{"formula": "a-InGaZnO4", "case": "O atom (bonded to 1 In, 1 Ga and 1 Zn; 3.44 Å from the defect) at an O vacancy (charge 0; the missing O was bonded to 1 Ga and 2 Zn; nearest metals Zn at 1.8 Å, Zn at 2.4 Å, Ga at 3.5 Å, Zn at 3.6 Å and Zn at 3.6 Å)", "xc": "HSE06 on r2SCAN geometries", "remark": "such values missed their lab check; a learned potential made the glass; it may ionize in a larger cell; includes a lasting rearrangement of the glass", "C_Q(¹⁷O) [MHz]": 5.49}